First-principles data

Formula & Space group & Case & Theory & Remark & Result \\
\hline
titanium nitride TiN & Fm-3m & ordered alloy with Cl on 1 of 8 N sites, neutral Ti8N7Cl cell of symmetry Fm-3m, in tension along [100], other stresses relaxed & RPBE & - & Cauchy stress at 1% tensile strain 3.99 GPa; Cauchy stress at 2.5% tensile strain 9.03 GPa; Cauchy stress at 5% tensile strain 15.0 GPa; Cauchy stress at 7.5% tensile strain 18.4 GPa; Cauchy stress at 10% tensile strain 20.1 GPa; Cauchy stress at 12.5% tensile strain 21.0 GPa \\
H-capped Si(111) with H bonded 1:1 to the top-layer Si atoms & - & Cl atom (in ClOS; bonded to S) of reacted SOCl2 (split into ClOS (on Si) and Cl (on Si)), adsorbed at an areal density of 0.87/nm² & HSE06 ΔSCF on r2SCAN+rVV10 geometries & not checked against measurements; other products may be lower; less sure, as electrons probably drifted into a level that the hole pulls down & ΔBE(Cl 2p3/2) vs. Cl bonded to S in SOCl$_2$(g) -1.80 eV \\
Fe in place of Ti paired with a vacancy of O at the 180° domain wall on (100) in tetragonal BaTiO3 & - & with a and b clamped to SrTiO3, charge +1, defect at (0.5, 0.5, 0.5) and (0, 0.5, 0.5) of the non-polar parent's cell, one defect per 65 Å² of wall, wall moving held flat & HSE06 on r2SCAN+rVV10 geometries & not checked against measurements; may not be converged with the cell's length & E$_b$ of the pristine domain wall (same wall area) 0.435 eV \\
bare tetragonal SrTiO$_3$(001), TiO$_2$-ended, after 0.8 O per nm² were each replaced by 2 Cl & - & 1.21 nm² surface cell & rev-vdW-DF2//r2SCAN+rVV10 & - & vacuum level offset between the modified and unmodified surfaces (modified minus unmodified), referenced to the bulk-like region of the slab 0.74 eV \\